{"compound": "Hf4Ir7Ge6", "space_group": "Im-3m", "method": "DFT-r2SCAN", "absorptive part of the interband relative permittivity at 3 eV": 21, "absorptive part of the interband relative permittivity at 5 eV": 13}